## YPd2Al (P6_3/mmc, no. 194)
r2SCAN meta-GGA results
magnetic moment: 0.00 μB per atom

## SrMgTiO4 (P2/c, no. 13)
r2SCAN meta-GGA results
volume: 13.1 Å³ per atom

## Sr8NiSn (P-6m2, no. 187)
r2SCAN meta-GGA results
volume: 48.6 Å³ per atom

## Tl2HfS3 (P2_1/m, no. 11)
r2SCAN meta-GGA results
calculated least direct gap: 1.41 eV